orthorhombic CoNiSi (space group Pnma) was studied in r²SCAN, where its crystal density equals 7.58 g/cm3, its energy above the lowest-energy combination of other phases equals 6 meV/atom, its E_coh equals 5.08 eV/atom and its electronic density of states at the Fermi level N(EF) equals 0.34 per eV per atom.
Within r2SCANh, triclinic CaUZr22O24N16 (space group P1) is found to have a crystal density of 5.21 g/cm3 and an energy above the lowest-energy combination of other phases of 30 meV/atom.